Calculated properties

With HSE, we obtain for a (20-1)-oriented surface of monoclinic Cu₂BaF₈ (#5) (F termination above F and Cu, from the bulk band edges) an ionization energy of 10.42 eV.
Calculations on a neutral vacancy on the iridium sublattice in L12 Ir₃Ti (#221) (iridium-rich environment) with r²SCAN yield an energy of formation of 3.19 eV.
Calculations on a (101)-oriented surface of orthorhombic MnNaK₂O₄ (#70) (K termination above Na) with r2SCAN+U yield an atom-projected moment m of the Mn atoms closest to the surface of 1.53 μ_B.
Calculations on a (100)-oriented surface of orthorhombic NiNbAs (#62) (Nb termination above Ni) with r²SCAN yield a surface energy γ of 1.76 J m-2.
Calculations on a (110)-oriented surface of orthorhombic Al₄CO₄ (aluminum tetraoxycarbide) (#36) (Al termination above Al and CO₂, from the bulk band edges) with r²SCAN yield an electron affinity χ of 1.29 eV.
Calculations on a (001)-oriented surface of monoclinic In₃Ni₂La₃ (#12) (a half-occupied layer of In termination above La) with r²SCAN yield a mean in-plane tensile surface stress of 0.5 N/m.
With r²SCAN, we obtain for a (10-10)-oriented surface of breithauptite (nickel antimonide) (#194) (Sb termination above 2 Ni) a surface relaxation Δz of the outer Sb atoms (relative to the slab center, outward positive) of -0.10 Å.
Calculations on a (100)-oriented surface of monoclinic Cu₄Y₄K₂Se₉ (#12) (a half-occupied layer of Se termination above K) with r²SCAN yield a mean in-plane tensile surface stress of -0.1 N/m.
With r²SCAN, we obtain for a random solid solution of GdLaSn₂O₇ (#227) a mean magnitude of m_s(Gd) inside atomic spheres of 6.85 μ_B.
Calculations on a gold-on-barium antisite defect in orthorhombic SnAu₂BaS₄ (#20) with r2SCAN+rVV10 with HSE06 band edges yield a no-phonon line energy for electron trapping by the defect in charge state 0 of 1.24 eV, a reorganisation energy λ for electron capture by a centre of charge 0 of 0.56 eV, a mean energy of the phonons coupled to electron capture by a center of charge 0 of 19 meV, a classical activation energy for non-radiative electron capture by a centre of charge 0 of 0.21 eV, an E_em (radiative e⁻ capture, initial charge 0) of 0.69 eV and a 300 K emission peak width (FWHM) for capture of a CBM electron by the 0 charge state of 0.41 eV.
With r²SCAN, we obtain for a (110)-oriented surface of monoclinic Ir₄Si₅ (#11) (Si termination above Si and 3 Si) a work function Φ of 4.80 eV.
With r²SCAN, we obtain for a (001)-oriented surface of orthorhombic Pt₂PdCaO₆ (#65) (a half-occupied layer of Pt₂O₂ termination above CaPdO₄) a mean in-plane tensile surface stress of 0.2 N/m.
Calculations on a random alloy of SrV0.75Ru0.25O3 (Pm-3m) with r2SCAN+U yield a mean first-shell distance R for V–O pairs of 1.93 Å and a mean first-shell distance R for Ru–O pairs of 1.98 Å.
Calculations on a magnesium atom occupying a scandium lattice site in monoclinic ScCoSm₂O₆ (#14) (at the allowed chemical potentials that minimize its formation energy) with r2SCAN with HSE06 band edges (remark: further charges may be stable) yield an E_f(q = 0, E_F = E_VBM) of 0.97 eV and an E_f(q = -1, E_F = E_VBM) of 1.62 eV.
Calculations on a (100)-oriented surface of tetragonal GdNaO₂ (#141) (GdNaO2 termination above GdNaO2, from the bulk band edges) with HSE yield an electron affinity χ of -0.12 eV.
Calculations on a vacancy on the tellurium sublattice in tetragonal AlGaAg₂Te₄ (#82) (at the allowed chemical potentials that minimize its formation energy) with r2SCAN+rVV10 with HSE06 band edges yield a defect formation energy E^f for a mid-gap Fermi level of 2.17 eV.
Calculations on a vacancy on the selenium sublattice in orthorhombic SrTeSe₃ (#62) (multiplicity 4, Wyckoff letter c, fractional position 0.47, 0.25, 0.12) with r2SCAN+rVV10 with HSE06 band edges (remark: further charges may be stable) yield a (+2/0) CTL above the VBM of 0.16 eV and a (+2/0) CTL below the CBM of 0.18 eV.
With DD-RSH-CAM, we obtain for the hydrogen interstitial in orthorhombic Hg₃Rb₂S₄ (#72) a (+1/−1) CTL above the VBM of 2.81 eV and a (+1/−1) CTL below the CBM of 0.58 eV.
With r2SCAN+rVV10, we obtain for C11H16Cu3N6OS3 (P-1) a layer exfoliation energy of 17.4 meV Å⁻², a layer exfoliation energy (ΔE_exf) of 22 meV/atom, a single-layer ionisation potential of 3.29 eV and a monolayer electron affinity of 2.96 eV.
Calculations on Al on Si's site in beta-Sr2SiO4 (P21/c) with r2SCAN with HSE06 band edges yield a 300 K emission peak width (FWHM) for capture of a CBM electron by the 0 charge state of 0.76 eV.
With r2SCAN+rVV10, we obtain for a (001)-oriented surface of monoclinic VS₃ (#11) (2 S termination above V) a surface relaxation Δz of the outer S atoms (relative to the slab center, outward positive) of 0.00 Å.
Calculations on the (010) surface of Sc5As2Se (Pnma) (ending in As over Sc) with r²SCAN yield a work function Φ of 3.68 eV.
Calculations on the (110) surface of NiV2O6 (P-1) (ending in O over half a plane of O, O, V and V2O2) with r2SCAN+U yield a calculated surface band gap of 1.96 eV.
Calculations on a neutral Rh vacancy in Ca2Rh (Fm-3m) (Rh-rich) with r²SCAN yield an unrelaxed defect formation energy of 1.07 eV and a Δμ_tot of 0.0 μ_B.